{"formula": "Ti3NbGa", "sg": "P21/m, monoclinic", "xc": "r2SCAN meta-GGA", "mean Bader basin volume (Ti) [Å³]": 13.4, "mean Bader basin volume (Nb) [Å³]": 23.1, "mean Bader basin volume (Ga) [Å³]": 21.1}
{"formula": "Zr6IrSn", "sg": "Pm-3", "xc": "r2SCAN meta-GGA", "mean Bader basin volume (Zr) [Å³]": 17.9, "mean Bader basin volume (Ir) [Å³]": 31.0, "mean Bader basin volume (Sn) [Å³]": 29.2}
{"formula": "NaLi2HgF8", "sg": "P2/m, monoclinic", "xc": "r2SCAN meta-GGA", "mean Bader basin volume (Na) [Å³]": 8.3, "mean Bader basin volume (Li) [Å³]": 3.0, "mean Bader basin volume (Hg) [Å³]": 13.9, "mean Bader basin volume (F) [Å³]": 15.2}
{"formula": "Ba2V3O8(OH)", "sg": "P21/m, monoclinic", "xc": "r2SCAN+U", "mean Bader basin volume (Ba) [Å³]": 23.3, "mean Bader basin volume (V) [Å³]": 7.6, "mean Bader basin volume (O) [Å³]": 14.9, "mean Bader basin volume (H) [Å³]": 1.6}
{"formula": "LiSrTa2O6(OH)", "sg": "Ama2, orthorhombic", "xc": "r2SCAN meta-GGA", "mean Bader basin volume (Li) [Å³]": 3.2, "mean Bader basin volume (Sr) [Å³]": 15.3, "mean Bader basin volume (Ta) [Å³]": 9.2, "mean Bader basin volume (O) [Å³]": 15.0, "mean Bader basin volume (H) [Å³]": 2.5}
{"formula": "RbHgI3·H2O", "sg": "Cc", "xc": "r2SCAN+rVV10", "mean Bader basin volume (Rb) [Å³]": 29.4, "mean Bader basin volume (Hg) [Å³]": 27.5, "mean Bader basin volume (O) [Å³]": 20.1, "mean Bader basin volume (H) [Å³]": 2.9, "mean Bader basin volume (I) [Å³]": 50.0}
{"formula": "LiRuCl2F4", "sg": "P-421m, tetragonal", "xc": "r2SCAN+rVV10", "mean Bader basin volume (Li) [Å³]": 3.1, "mean Bader basin volume (Ru) [Å³]": 10.3, "mean Bader basin volume (Cl) [Å³]": 25.3, "mean Bader basin volume (F) [Å³]": 13.6}
{"formula": "MgFeP2O7", "sg": "P-1", "xc": "r2SCAN+U", "mean Bader basin volume (Mg) [Å³]": 4.8, "mean Bader basin volume (Fe) [Å³]": 10.8, "mean Bader basin volume (P) [Å³]": 2.7, "mean Bader basin volume (O) [Å³]": 14.3}
{"formula": "ScRuIrGa", "sg": "Pmmm", "xc": "r2SCAN meta-GGA", "mean Bader basin volume (Sc) [Å³]": 9.0, "mean Bader basin volume (Ru) [Å³]": 18.0, "mean Bader basin volume (Ir) [Å³]": 20.4, "mean Bader basin volume (Ga) [Å³]": 11.9}
{"formula": "YRuIn2", "sg": "Cmcm, orthorhombic", "xc": "r2SCAN meta-GGA", "mean Bader basin volume (Y) [Å³]": 16.6, "mean Bader basin volume (Ru) [Å³]": 23.6, "mean Bader basin volume (In) [Å³]": 23.4}
{"formula": "KFeRhSe3", "sg": "P-1, triclinic", "xc": "r2SCAN meta-GGA", "mean Bader basin volume (K) [Å³]": 21.8, "mean Bader basin volume (Fe) [Å³]": 12.5, "mean Bader basin volume (Rh) [Å³]": 15.7, "mean Bader basin volume (Se) [Å³]": 29.9}
{"formula": "TiMo2GaC2", "sg": "P63/mmc, hexagonal", "xc": "r2SCAN meta-GGA", "mean Bader basin volume (Ti) [Å³]": 7.7, "mean Bader basin volume (Mo) [Å³]": 13.8, "mean Bader basin volume (Ga) [Å³]": 16.0, "mean Bader basin volume (C) [Å³]": 10.4}